Simulation summary

Compound; Space group; Case; Functional; Remark; Result; experiment
CsLaMo2O8; P-3m1; -; r2SCAN; -; "calculated density 3.589 g/cm3; ⟨d_NN⟩ 1.937 angstrom; a-axis length 6.150 angstrom; length of lattice vector c 8.358 angstrom; mean bond length between the Mo site and its 4 nearest neighbours 1.767 angstrom"; -
O8 Ti1 Zn6; Fm-3m; -; PBEsol; -; "softest optical mode frequency at q = 0 (negative if unstable) 61.08 cm^-1; relative permittivity ε_r (electronic contribution, averaged over directions) 5.345; orientationally averaged refractive index in the long-wavelength limit 2.312; optical anisotropy Δn (n_e − n_o) 0.000"; -
magnesium germanium diphosphide; I-42d; uniaxial ε_[001] = +2.4%, ε_⊥ = 0; LDA; -; computed direct band gap 1.421 eV; unstrained MgGeP2 (sphalerite, F-43m): band gap 2.0 eV
WMoRuCo; Pmm2; -; MACE-MPA-0 (machine-learned potential); -; K_0 246 GPa; -
C1 Hf3 N3 Nb1; Pmmm; constrained to the Hf3ZrCN3 lattice; HSEsol; -; computed bandgap energy 0.00 eV; -
Ag1 Pd1 Pt1 Zn1; I4/mmm; -; LDA; -; N(E) within ~0.2 eV of E_F 0.342 states/eV per atom; -
Ti2ZnAl3; P63/mmc; -; PBEsol; -; bulk resistivity at room temperature 41.3 micro-ohm cm; -
Ga4 Mg1 Sr1; P6/mmm; -; PBEsol+D3; -; cell volume per atom 20.6 Å³ per atom; -
CsKAgSb; P21/m; -3.6% biaxial strain in the (001) plane, other dimensions held; MACE-MPA-0 (machine-learned potential); without LO-TO splitting; highest optical phonon frequency at Γ 189 cm^-1; -
Na2GeTeO6; R-3; -; CAM-B3LYP+SOC; without LO-TO splitting; highest optical phonon frequency at Γ 886 cm^-1; -
Ge1 Ni1 Ti1; P-6m2; -; PBEsol; -; softest optical mode frequency at q = 0 (negative if unstable) 117.0 cm^-1; -
Sn3Si2Ge4C3; Cm; -; HSE03; -; cell volume per atom 18.7 Å³ per atom; -